Computed values

[LAK on r²SCAN geometries] amorphous phase of In-Ga-Zn-O with 1:3:6 cation stoichiometry, Ga atom (neighbours O at 1.82, 1.82 and 1.88 Å; H at 1.62 Å; nearest metal Zn at 2.85 Å; 1.62 Å from the defect) at an O vacancy holding one H (charge +1; as H on metal; the missing O was bonded to 1 Ga and 3 Zn; nearest metals Ga at 1.7 Å, Zn at 2.0 Å, Zn at 2.1 Å, Zn at 2.6 Å and Zn at 3.4 Å) (remark: such values missed their lab check; a learned potential made the glass): ⁷¹Ga NMR quadrupolar coupling parameter C_Q = 10.1 MHz, electric field gradient asymmetry parameter = 0.25
[RPBE on r²SCAN geometries] Ti (P63/mmc), Re on Ti's site at the top of the slip by 1/3[-12-10] on (10-10) (remark: not checked against measurements; a lower structure may be missing): segregation energy at the site closest to the fault plane (negative = bound) = -0.380 eV, E_seg at the most stable site near the fault, negative for binding = -0.555 eV
[optB88-vdW//rev-vdW-DF2] the reaction Hhfac* → hfac* + H* on Al/Cu-terminated η2-CuAl(001) (axes b < c < a), Hhfac: hexafluoroacetylacetone (enol), hfac: hexafluoroacetylacetonate (remark: not checked against measurements): reaction energy at infinite separation of the adsorbed species = -0.48 eV
[DFT-r2SCAN] transport of a substitutional Ge atom with an accompanying vacancy on the Ru sublattice along the Σ3 (111)[1-10] symmetric tilt grain boundary of CsCl-prototype RuAl (remark: not checked against measurements; a path might leave an antisite behind): energy barrier to migration along [1-10] = 2.11 eV, energy barrier to migration along [11-2] = 2.11 eV, minimum migration barrier over directions, relative to the bulk value = -0.36 eV, migration barrier in the easiest direction minus the bulk's, plus the segregation energy = -1.84 eV
[optB88-vdW//rev-vdW-DF2] reaction MoO2(acac)2* → MoO(acac)2* + O* on Mo(110) precovered with 1.1 acac per nm², 1.75 nm² cell, acac: acetylacetonate (remark: the same calculation in rev-vdW-DF2 missed its lab check on clean surfaces' barriers; the saddle has no imaginary mode on a rigid slab; the search may have missed a lower arrangement of the layer): transition-state energy relative to the gas-phase reactant = -5.82 eV
[DFT (LDA)] Ga+Gd co-substituted rocksalt AlN (cation-site fractions: 4.17% Ga, 4.17% Gd), σ = 0, single SQS configuration, Al44Ga2Gd2N48 (remark: the same calculation in r2SCAN+rVV10 missed its lab check): ΔE vs. wurtzite (B4) = 274.0 meV per formula unit
[HSE06 on r²SCAN geometries] amorphous In-Zn oxide (In:Zn = 5:1), O atom (bonded to 4 In; 3.61 Å from the defect) at an O vacancy holding two H (charge +2; as one H on metal and a hydroxyl; the missing O was bonded to 3 In; nearest metals In at 2.0 Å, In at 2.3 Å, In at 2.7 Å, Zn at 2.8 Å and In at 3.5 Å) (remark: such values missed their lab check; a learned potential made the glass; the sign means little, as η is near 1): ¹⁷O quadrupolar coupling constant C_Q = 3.16 MHz
[DFT-r2SCAN] Ti2AlN (P6_3/mmc, #194), Sc substituting for Ti (remark: not checked against measurements): solution energy of Sc relative to bulk Sc and bulk Ti = 0.30 eV